CaMg2Al2Se6 (P1)
functional: optB86b-vdW
remark: doubtful: it includes the strain energy of another functional's geometry
heat of formation: -1.1 eV per atom

ordered Hg0.25Mg0.75Se (Amm2)
functional: PBEsol
max. Γ phonon freq. (computed cell): 308.4 cm⁻¹

β-HgS (F-43m), +3% biaxial strain in the (001) plane
functional: PET-OMAD-S+D3(BJ) (machine-learned potential)
wavenumber of the lowest-lying optical phonon at the Brillouin zone centre (negative if imaginary): 162.7 cm⁻¹

double perovskite Cs2NaInBr6
functional: LDA
heat of formation: -1.8 eV per atom